low-density a-InGaZnO4 model with ρ = 4.75 g·cm⁻³, O atom (bonded to 2 Ga and 1 Zn; to 1 In, 2 Ga and 1 Zn without the defect; 2.93 Å from the defect) at an O vacancy (charge 0; the missing O was bonded to 2 In and 1 Zn; nearest metals In at 2.1 Å, In at 2.2 Å, Zn at 2.5 Å, Zn at 2.8 Å and Zn at 3.6 Å)
functional: DFT (r2SCAN)
remark: not checked against measurements; a learned potential made the glass; with the core hole its sign may differ
initial-state O 1s core-level binding energy shift relative to the O average in the defect-free film: 0.03 eV
O 1s BE shift (initial state only, same atom, defective minus pristine): -0.62 eV